DFT results

According to a learned potential, on slabs that it relaxed and DFT didn't, Ni5SiO7 (C2/m) has a mean surface energy of the equilibrium shape, from slabs that a learned potential relaxed and DFT didn't of 0.93 J/m², a share of the equilibrium shape on its main form of face, from slabs that a learned potential relaxed and DFT didn't of 59 %, a flatness of the equilibrium shape, from slabs that a learned potential relaxed and DFT didn't of 2.66, an elongation of the equilibrium shape, from slabs that a learned potential relaxed and DFT didn't of 1.13 and a sphericity of the equilibrium shape, from slabs that a learned potential relaxed and DFT didn't of 0.73.
According to r2SCAN, Ca₇Ge₉O₂₄ (P1) has a calculated least direct gap of 1.93 eV.
According to r2SCAN, a Si substitutional on P in KMg₂PTe (C2/m) has a room-temperature width of the acceptor's emission band of 0.37 eV and a defect's Huang-Rhys factor of 14.5.
According to r2SCAN, RuSeS (Pmn2₁) has a formation energy of -0.6 eV per atom.
According to r2SCAN, the Sr₄IrO₆(112̄0) surface (R3̄c) has a surface energy of 0.9 J/m².
At the r2SCAN level, the (202̄3) face of NiP (nickel monophosphide) (P6₃/mmc) (nonmagnetic calculation) shows a work function of 5.3 eV.
At the r2SCAN level, CuIn₂Ga₂O₇ (P6₃/mmc) shows a calculated band gap of 0.0 eV.
At the HSE06 level, Rb₂SrO₂ (R3̄m) shows a calculated band gap of 0.9 eV.
At the r2SCAN level, ZrNb₂C₂ (Immm) shows a calculated band gap of 0.0 eV.
At the r2SCAN level, orthorhombic perovskite CaCrO₃ shows a density of 4.45 g/cm³, an energy above competing phases of 33 meV/atom and a cohesive energy of 5.50 eV/atom.
According to r2SCAN, the (130) surface of LiCa3Zn(PO4)3 (Cc) has a surface energy of 0.6 J/m².
At the r2SCAN level, Ni16TlAl10P2 (P4/mmm) shows a calculated band gap of 0.0 eV.
At the HSE06 level, CaGa₂Te₄ (I4̄) shows a calculated least direct gap of 2.72 eV and a calculated band gap with spin-orbit coupling of 2.10 eV.
At the r2SCAN+rVV10 level, Hg4BeSe5 (I-4) shows a bulk modulus of 58 GPa.
At the r2SCAN level, the ScZr₇Al₆(112̄4) surface (P6̄m2) shows a work function of 3.9 eV.
At the r2SCAN level, W₅Ge (P4/nmm) shows a volume of 16 Å³ per atom.